ferroelectric orthorhombic HfO2, point defect Y(Hf), lowest-energy structure taken separately for each charge | DD-r²SCAN (remark: not checked against measurements) | P_min (q = -1, EF at VBM), lowest principal value of the elastic dipole tensor Pij (P > 0 for expansion): 7.7 eV | elastic dipole tensor, middle principal component, q = -1, EF at VBM, positive if the defect expands the lattice: 10.8 eV | highest principal component of the elastic dipole tensor, P_max (charge state -1, Fermi level at the valence band maximum, positive for expansion of the host): 14.2 eV